Calculated properties

| Compound | Space group | System | Theory | Result |
|---|---|---|---|---|
| monoclinic Ga₄PAs₃(010) slab | #8 | 4.0 Å film | PBE | electron affinity 3.69 eV |
| ZrTi3Si8 | Cm | neutral Ti vacancy (site 1 of 2), 24-atom cell, from the pure elements | PET-MAD-S 1.6 (machine-learned potential) | formation energy 3.63 eV |
| CoAl2 | P2/m | (001) surface, 19.0 Å film | PBE | mean distance to the nearest neighbour 2.492 Å; distance between the film's outermost nuclei 17.50 Å; shortest distance between two atoms 2.454 Å |
| orthorhombic platinum digermanide(010) slab | #58 | 9.4 Å film | PET-OMat-S (machine-learned potential) | surface energy 0.92 J/m² |
| orthorhombic HfTiGe₂Si₂(110) slab | #22 | 10.7 Å film | PBEsol | surface energy 2.12 J/m² |
| orthorhombic Al₃GaTe₃Se | #71 | - | WC | volume 23.8 Å³ per atom |
| tetragonal ThGaSi | #119 | v_Th⁰ center (next to 4 Ga and 8 Si), 30-atom cell | r2SCAN+D3(BJ) | density of states within about 0.4 eV of the Fermi level 0.556 states/eV per atom |
| trigonal Cs₂PdC₂(112̄0) slab | #164 | 11.5 Å film | HSE06 | calculated band gap 1.63 eV |